DFT results

crystal; case; theory; remark; result
gallium substituting for silicon near the interface of amorphous SiO2 on amorphous InGaZnO4; at a depth of 0.3 Å in amorphous SiO2 from interface 2, 4-fold coordinated by O; HSE06; "one site in one model; this method missed its lab check"; "transition level above valence band of amorphous InGaZnO4 (0/-1) 0.87 eV; transition level below conduction band of amorphous InGaZnO4 (0/-1) 1.75 eV; transition level above valence band of amorphous SiO2 (0/-1) 2.01 eV; transition level below conduction band of amorphous SiO2 (0/-1) 5.46 eV"
N_O + F near the interface of amorphous Al2O3 on amorphous InGaZnO4; depth in a-InGaZnO4 = 6.5 Å, relative to interface 1; r²SCAN; "one site in one model; a metastable level in HSE06; the glass itself may hold the carrier; includes a wider rearrangement of the stack; an unsure charge correction; its depth differs with its charge; the same calculation in HSE06 missed its lab check"; transition level above valence band of amorphous InGaZnO4 (+6/+5) 1.37 eV